Computed values

DFT-PBE predicts that AlWCo6 (space group P4/mmm) has a net magnetic moment μ of 0.14 Bohr magnetons per atom. LAK gives the potassium silver manganese fluoride K2AgMnF6 (space group Fm-3m) a net magnetic moment μ of 0.40 Bohr magnetons per atom. vdW-DF predicts that a 2D form of vanadium selenide VSe2 (remark: doubtful) has a net magnetic moment μ of 0.36 Bohr magnetons per atom. DFT-PBE gives the barium nickel vanadium oxide Ba2NiVO6 (space group P4/mmm) a net magnetic moment μ of 0.15 Bohr magnetons per atom.